Computed values

rev-vdW-DF2 run on Mo((CH3)3CN)2(N(CH3)2)2 adsorbed on Si-terminated tetragonal MoSi2(112) finished: shortest bond from adsorbate Mo to surface Si = 2.80 Å, shortest bond from adsorbate Mo to surface Mo = 3.02 Å, shortest bond from adsorbate N to surface Si = 1.75 Å, longest C-C bond length within the adsorbate = 1.54 Å, longest Mo-N bond length within the adsorbate = 2.48 Å, longest C-N bond length within the adsorbate = 1.50 Å